{"formula": "O₂ on (0001)-oriented ruthenium with an oxygen adlayer of 1/4 monolayer", "xc": "the mean of r2SCAN and BEEF-vdW", "E_act (O₂ diss.) [eV]": 0.00, "O₂ adsorption energy (dissociative) [eV]": -4.30, "work function before O₂ adsorption [eV]": 5.36}
{"formula": "O₂ on (111)-oriented iridium with an oxygen adlayer of 1/2 monolayer", "xc": "the mean of r2SCAN and BEEF-vdW", "E_act (O₂ diss.) [eV]": 0.48, "O₂ adsorption energy (dissociative) [eV]": -1.17, "work function before O₂ adsorption [eV]": 6.22}
{"formula": "O₂ on the Os(0001) surface strained by -1.25% with 3/4 monolayer of preadsorbed oxygen", "xc": "the mean of r2SCAN and BEEF-vdW", "E_act (O₂ diss.) [eV]": 0.80, "O₂ adsorption energy (dissociative) [eV]": -2.10, "work function before O₂ adsorption [eV]": 6.21}
{"formula": "O₂ on the palladium (111) surface at an oxygen coverage of 3/8 monolayer (oxygen placed next to the pair)", "xc": "BEEF-vdW (Quantum ESPRESSO)", "E_act (O₂ diss.) [eV]": 1.2, "O₂ adsorption energy (dissociative) [eV]": 0.24, "work function before O₂ adsorption [eV]": 6.34}
{"formula": "O2 on Cu(111) at -4.5% strain, bare", "xc": "the mean of r2SCAN and BEEF-vdW", "E_act (O₂ diss.) [eV]": 0.00, "O₂ adsorption energy (dissociative) [eV]": -2.72, "work function before O₂ adsorption [eV]": 5.09}
{"formula": "O₂ on an initially clean silver (111) face", "xc": "BEEF-vdW (Quantum ESPRESSO)", "E_act (O₂ diss.) [eV]": 0.85, "O₂ adsorption energy (dissociative) [eV]": -0.48, "work function before O₂ adsorption [eV]": 4.69}
{"formula": "O₂ on O-precovered 1 ML Os/Pd(111) (3/4 ML O, -4.7% strain)", "xc": "r2SCAN (VASP)", "E_act (O₂ diss.) [eV]": 0.54, "O₂ adsorption energy (dissociative) [eV]": -3.08, "work function before O₂ adsorption [eV]": 6.25}
{"formula": "O₂ on an initially clean gold (111) face", "xc": "BEEF-vdW (Quantum ESPRESSO)", "E_act (O₂ diss.) [eV]": 1.4, "O₂ adsorption energy (dissociative) [eV]": -0.0279, "work function before O₂ adsorption [eV]": 5.50}
{"formula": "O₂ on the rhenium (0001) surface at an oxygen coverage of 3/8 monolayer (oxygen placed next to the pair)", "xc": "r2SCAN (VASP)", "E_act (O₂ diss.) [eV]": 0.00, "O₂ adsorption energy (dissociative) [eV]": -6.82, "work function before O₂ adsorption [eV]": 5.40}
{"formula": "O2 on a monolayer of Re on Ir(111) at -4.5% strain, with oxygen at 1/2 ML", "xc": "PET-MAD (a learned potential)", "E_act (O₂ diss.) [eV]": 0.00, "O₂ adsorption energy (dissociative) [eV]": -7.03}
{"formula": "O₂ on a clean Zn monolayer on Ru(0001) under -4.5% strain", "xc": "PET-MAD (a learned potential)", "E_act (O₂ diss.) [eV]": 0.00, "O₂ adsorption energy (dissociative) [eV]": -5.68}
{"formula": "O₂ on a Rh monolayer on Ru(0001) with 1/4 ML of preadsorbed O", "xc": "the mean of r2SCAN and BEEF-vdW", "E_act (O₂ diss.) [eV]": 0.00, "O₂ adsorption energy (dissociative) [eV]": -2.20, "work function before O₂ adsorption [eV]": 5.71}
{"formula": "O₂ on a Zn monolayer on W(110) with 1/4 ML of preadsorbed O", "xc": "PET-MAD (a learned potential)", "E_act (O₂ diss.) [eV]": 0.00, "O₂ adsorption energy (dissociative) [eV]": -6.46}
{"formula": "O2 on a monolayer of Pd on Ru(0001), bare", "xc": "the mean of r2SCAN and BEEF-vdW", "E_act (O₂ diss.) [eV]": 0.62, "O₂ adsorption energy (dissociative) [eV]": -1.09, "work function before O₂ adsorption [eV]": 5.12}
{"formula": "O2 on Rh(111), with oxygen at 1/4 ML", "xc": "r2SCAN (VASP)", "E_act (O₂ diss.) [eV]": 0.00, "O₂ adsorption energy (dissociative) [eV]": -2.88, "work function before O₂ adsorption [eV]": 5.70}
{"formula": "O₂ on Rh_ML/Ir(111) (θ_O = 3/8 ML, O adjacent to the pair)", "xc": "PET-MAD (a learned potential)", "E_act (O₂ diss.) [eV]": 0.00, "O₂ adsorption energy (dissociative) [eV]": -4.12}
{"formula": "O2 on Ni(111), with oxygen at 3/8 ML, away from the pair", "xc": "HSE06 (VASP)", "E_act (O₂ diss.) [eV]": 0.37, "O₂ adsorption energy (dissociative) [eV]": -0.0108, "work function before O₂ adsorption [eV]": 6.53}
{"formula": "O₂ on a clean Pt monolayer on Ru(0001)", "xc": "r2SCAN (VASP, free layers: 2, k points: 12, layers: 4)", "E_act (O₂ diss.) [eV]": 0.87, "O₂ adsorption energy (dissociative) [eV]": -0.648, "work function before O₂ adsorption [eV]": 5.52}
{"formula": "O₂ on clean Co(0001) under +6% strain", "xc": "the mean of r2SCAN and BEEF-vdW", "E_act (O₂ diss.) [eV]": 0.00, "O₂ adsorption energy (dissociative) [eV]": -5.55, "work function before O₂ adsorption [eV]": 4.65}